Compound; Symmetry; Case; Functional; Remark; Relaxation energy in charge state 0, from the equilibrium geometry of charge state -1 [eV]; HR factor, q = 0, starting at the q = -1 geometry; Effective phonon energy ħΩ in charge state 0, along the 0/-1 configuration coordinate [meV]; Relaxation energy in charge state -1, from the equilibrium geometry of charge state 0 [eV]; HR factor, q = -1, starting at the q = 0 geometry; Effective phonon energy ħΩ in charge state -1, along the 0/-1 configuration coordinate [meV]
monoclinic HfO2; P21/c; interstitial Ir, net spin 1 μB at charge 0 and 0 μB at charge -1, in a metastable form at charge 0; DD-r2SCAN; "one charge is never the lowest (negative U); such values missed their lab check"; 1.10; 31; 29; 1.16; 32; 30